{"formula": "amorphous In-Zn oxide (In:Zn = 2:1)", "case": "Zn atom (bonded to 5 O at 1.92 to 2.34 Å), defect-free, quenched sample 4", "xc": "r2SCAN", "remark": "such values missed their lab check; a learned potential made the glass", "QCC C_Q for Zn-67 [MHz]": -18.6, "asymmetry parameter η of the electric field gradient tensor": 0.22}
{"formula": "non-crystalline In–Ga–Zn oxide with [In]:[Ga]:[Zn] = 1:3:6", "case": "Zn atom (bonded to 4 O; 2.82 Å from the defect) at interstitial H (charge -1; as H on metal; nearest metals Zn at 1.6 Å, Zn at 1.7 Å, Zn at 2.8 Å, Zn at 2.8 Å and Ga at 2.9 Å)", "xc": "HSE06 on r2SCAN geometries", "remark": "such values missed their lab check; a learned potential made the glass; usually not the lowest form at this charge; includes a lasting rearrangement of the glass", "QCC C_Q for Zn-67 [MHz]": 26.0}
{"formula": "non-crystalline In–Ga–Zn oxide with [In]:[Ga]:[Zn] = 2:1:3", "case": "Zn atom (bonded to 5 O; 3.65 Å from the defect) at interstitial H (charge -1; as H on metal; nearest metals Zn at 1.7 Å, Zn at 1.9 Å, Zn at 2.5 Å, Zn at 2.8 Å and Zn at 3.1 Å)", "xc": "HSE06 on r2SCAN geometries", "remark": "such values missed their lab check; a learned potential made the glass; usually not the lowest form at this charge; includes a lasting rearrangement of the glass", "QCC C_Q for Zn-67 [MHz]": 25.9}
{"formula": "amorphous GaZnO_x (Ga/Zn = 1/1)", "case": "Zn atom (neighbours O at 1.91, 1.94, 1.97 and 2.47 Å; nearest metal Ga at 2.80 Å; 2.73 Å from the defect) at an O vacancy (charge +2; the missing O was bonded to 2 Ga and 1 Zn; nearest metals Ga at 2.0 Å, Ga at 2.4 Å, Zn at 2.7 Å, Ga at 3.5 Å and Ga at 3.7 Å)", "xc": "LAK on r2SCAN geometries", "remark": "such values missed their lab check; a learned potential made the glass", "QCC C_Q for Zn-67 [MHz]": 39.3, "asymmetry parameter η of the electric field gradient tensor": 0.45}
{"formula": "non-crystalline In–Ga–Zn oxide with [In]:[Ga]:[Zn] = 5:1:6", "case": "Zn atom (bonded to 4 O; 2.58 Å from the defect) at an O vacancy (charge +2; the missing O was bonded to 4 Zn; nearest metals Zn at 2.5 Å, Zn at 2.6 Å, Zn at 2.6 Å, Zn at 2.9 Å and Zn at 3.0 Å)", "xc": "HSE06 on r2SCAN geometries", "remark": "such values missed their lab check; a learned potential made the glass", "QCC C_Q for Zn-67 [MHz]": 34.0}
{"formula": "amorphous GaZnO_x (Ga/Zn = 1/5)", "case": "Zn atom (bonded to 3 O at 1.87 to 1.89 Å), quenched sample no. 4, free of defects", "xc": "HSE06 on r2SCAN geometries", "remark": "such values missed their lab check; a learned potential made the glass", "QCC C_Q for Zn-67 [MHz]": 59.1}
{"formula": "non-crystalline In–Ga–Zn oxide with [In]:[Ga]:[Zn] = 4:1:1", "case": "Zn atom (bonded to 3 O; to 4 O without the defect; 1.69 Å from the defect) at an O vacancy (charge 0; the missing O was bonded to 2 In, 1 Ga and 1 Zn; nearest metals Zn at 1.7 Å, Ga at 1.7 Å, In at 2.4 Å, In at 2.4 Å and Ga at 3.3 Å)", "xc": "LAK on r2SCAN geometries", "remark": "such values missed their lab check; a learned potential made the glass; the sign means little, as η is near 1", "QCC C_Q for Zn-67 [MHz]": 21.5}
{"formula": "non-crystalline In–Ga–Zn oxide with [In]:[Ga]:[Zn] = 2:1:2", "case": "Zn atom (bonded to 3 O; to 4 O without the defect; 1.77 Å from the defect) at an O vacancy with one H 3.5 Å away (charge -1; as H on metal; the missing O was bonded to 2 In and 1 Zn; the metals nearest to the vacant site are In at 1.6 Å, Zn at 1.7 Å, Zn at 1.8 Å, In at 3.6 Å and Zn at 4.0 Å)", "xc": "r2SCAN", "remark": "such values missed their lab check; a learned potential made the glass; metals trap two of the electrons, and in HSE06 such forms are almost never as stable as charge +1", "QCC C_Q for Zn-67 [MHz]": 10.7, "asymmetry parameter η of the electric field gradient tensor": 0.59}